Task: estimate the DFT (PBEsol) result for a neutral vacancy on the Hf sublattice in ScHfPt4Si2 [Amm2, no. 38] (32-atom cell, chemical potentials of the pure elements).
Answer: E_f 3.5 eV

Task: estimate the DFT (PBEsol) result for a neutral vacancy on the Ga sublattice in Ir2Ga [P2/m, no. 10] (supercell size: 24 atoms, chemical potential limit: Ga-rich).
Answer: E_f 2.6 eV

Q: What does PET-MAD-S 1.6+D3(BJ) (machine-learned potential) give for a neutral vacancy on the Te sublattice in ordered CaTe0.75Se0.25 [Pm-3m, no. 221] (32-atom cell, chemical potentials of the pure elements)?
A: The E_f is 4.6 eV.

Task: estimate the DFT-LDA result for a neutral vacancy on the Ga sublattice (5-fold site) in Sc3In3Ga2N8 [Cm, no. 8] (48-atom cell, chemical potentials of the pure elements) (remark: doubtful: it includes the strain energy of another functional's geometry).
Answer: E_f 4.2 eV

Task: estimate the optB88-vdW result for neutral antisite Ge on the Pt sublattice (next to 3 Ge, 5 Pt and 2 Si) in ordered Pt3Ge1.5Si0.5 [C2/m, no. 12] (30-atom cell, chemical potentials of the pure elements) (remark: doubtful: it includes the strain energy of another functional's geometry).
Answer: E_f 1.8 eV

Q: What does PET-MAD-S 1.6 (machine-learned potential) give for a neutral Cl self-interstitial in La4InCl5 [P-1, no. 2] (30-atom cell, chemical potentials of the pure elements)?
A: The E_f is -3.8 eV.

Task: estimate the HSE06 hybrid DFT result for a neutral vacancy on the In sublattice (next to 2 As and 2 P) in In4NP2As [Pmm2, no. 25] (32-atom cell, chemical potentials of the pure elements) (remark: doubtful: it includes the strain energy of another functional's geometry).
Answer: E_f 4.1 eV

Q: What does MACE-MPA-0 (machine-learned potential) give for neutral antisite Ir on the Al sublattice (next to 6 Al, 4 Cu and 3 Ir) in IrAgCu2Al4 [P3m1, no. 156] (32-atom cell, chemical potentials of the pure elements)?
A: The E_f is 1.1 eV.

Q: What does MACE-MPA-0 (machine-learned potential) give for a neutral Te vacancy in Tl2ZnSiTe4 [I-42m] (32-atom cell, from the pure elements)?
A: The E_f is 1.2 eV.

Task: estimate the DFT (PBEsol) result for a neutral vacancy on the Ni sublattice (next to 9 Co and 3 Ni) in Co13Ni3 [Amm2, no. 38] (supercell size: 32 atoms, chemical potential limit: Ni-rich).
Answer: E_f 2.1 eV

Task: estimate the HSE06 hybrid DFT result for a neutral Ga vacancy (site 2 of 4) in Ga9NAs8 [P31m] (36-atom cell, from the pure elements) (remark: doubtful: it includes the strain energy of another functional's geometry).
Answer: E_f 3.6 eV

Task: estimate the DFT (PBEsol) result for a neutral Mg-on-Sr antisite (site 1 of 2) in Sr3Mg3Ga8 [C2/m] (28-atom cell, from the pure elements).
Answer: E_f 1.9 eV

Q: What does DFT (PBEsol) give for a neutral Pd-on-Ga antisite in ZrPd6Ga [P4/mmm] (32-atom cell, from the pure elements)?
A: The E_f is 2.3 eV.

Q: What does DFT (PBEsol) give for a neutral Pt vacancy (next to 4 Ni, 4 Pt and 4 V) in V3Pt4Ni [Pmmm] (32-atom cell, from the pure elements)?
A: The E_f is 2.8 eV.

Q: What does PET-OMat-S (machine-learned potential) give for a neutral vacancy on the Os sublattice in cubic Laves phase ThOs2 (supercell size: 24 atoms, chemical potential limit: Os-rich)?
A: The E_f is 1.6 eV.

Q: What does HSE06 hybrid DFT give for the neutral B interstitial in Sr3Au9Ag2 [C2/m, no. 12] (28-atom cell, chemical potentials of the pure elements) (remark: doubtful: it includes the strain energy of another functional's geometry)?
A: The E_f is 2.1 eV.